{"formula": "InGa2PAs2", "sg": "P3m1, #156", "case": "(11-20) face, 4.0 Å thin film", "xc": "PW91", "calculated smallest direct gap [eV]": 1.849}
{"formula": "TiVO4", "sg": "I-4m2, #119", "case": "(100) face, 3.8 Å thin film", "xc": "GGA-PBE", "density of states within about 0.2 eV of the Fermi level [states/eV per atom]": 0.560, "spin polarisation near the Fermi level [%]": 76.72, "largest spin moment on one atom [μB]": 0.515}
{"formula": "TiMoSi2", "sg": "Imm2", "case": "(100) surface, 7.7 Å film", "xc": "LDA", "calculated band gap [eV]": 0.00}
{"formula": "Ge4TeSe3", "sg": "R3m, #160", "case": "V_{Ge}^× (3-fold site), pure-element reservoirs, 32-atom supercell", "xc": "GGA-PBEsol", "formation energy [eV]": 0.53}